First-principles data

When Bi on Se's site in W3MoSe8 (P-6m2) is calculated with r²SCAN+rVV10, against HSE06's band edges, the acceptor level position above Ev is 0.20 eV and the deepest defect transition level, from the nearer of the VBM and CBM is 0.20 eV. We ran r2SCAN meta-GGA on a neutral Te vacancy (V_Te) in Sc4GeTe3 (Cmmm) (Te-rich regime) and found that its E_form is 3.78 eV. We ran r2SCAN meta-GGA on a (210)-oriented NbNiB2 surface (Pnma) (treated as non-magnetic) and found that its work function φ is 4.66 eV. When YTa3N6 (Ia-3) is calculated with DFT (PBEsol), the net magnetic moment μ is 0.00 μ_B/atom. When a (02-21)-oriented LiPbF3 surface (R3c) is calculated with r2SCAN meta-GGA, the γ_surf is 0.52 J m-2. We ran r2SCAN meta-GGA on a (100)-oriented half-Heusler ThNiSn surface (treated as non-magnetic) (remark: may be polar) and found that its γ_surf is 1.32 J m-2. We ran HSE06 hybrid DFT on Ti6Ga2O (Fm-3m) and found that its calculated Eg is 0.31 eV. In experiments on Co (P63/mmc), the ordered moment is 1.72 μB (for Co, 0 K, neutron diffraction) and the saturation magnetisation is 1.759 T (300 K). We ran r2SCAN meta-GGA on Co (P4132) and found that its highest magnetic moment on any atom is 1.97 Bohr magnetons, its volume magnetization μ0M is 1.94 T, its absolute spin polarisation at the Fermi level is 68 % and its ferromagnetic stabilization energy relative to the lowest competing magnetic order is 269 meV per magnetic atom.